With r2SCAN+U, we obtain for CrV3O8 [P1] a theoretical density of 4.71 g cm⁻³.
With r2SCAN+rVV10, we obtain for LiFeSeS [Pna21] a maximum local magnetic moment of 3.43 Bohr magnetons, a saturation magnetisation μ_0M_s of 0.00 T and a lowest energy among non-FM spin configurations, referenced to FM of -470 meV per magnetic atom.